Simulation summary

| Formula | Space group | Case | Functional | Remark | Result |
|---|---|---|---|---|---|
| monoclinic Zn2Sn2As3P | C2 | (10-1) surface plane | r2SCAN+rVV10 | - | surface energy per unit area 0.94 J m⁻² |
| hexagonal HfFeGe | P-62m | - | r2SCAN | - | incompressibility 146 GPa |
| TaRh2Pd | I4/mmm | - | r2SCAN | - | net magnetic moment μ 0.00 μB/atom |
| monoclinic Ni2TiTe3 | P21/m | - | r2SCAN+rVV10 | the magnetic order is undecided | net magnetic moment μ 0.00 μB/atom |
| monoclinic FeV2O6 | C2/m | - | r2SCAN+U | - | theoretical density 4.13 g/cm^3 |
| orthorhombic TbNi4Si | Cmmm | (110) surface plane, NSP calculation | r2SCAN | - | surface energy per unit area 1.97 J m⁻² |
| tetragonal Hf3Sb | I-4 | (110) surface plane | RPBE | - | E_ads(N) from RPBE -2.35 eV |
| orthorhombic TiFe48Sn15 | Fmm2 | - | r2SCAN | - | net magnetic moment μ 1.97 μB/atom |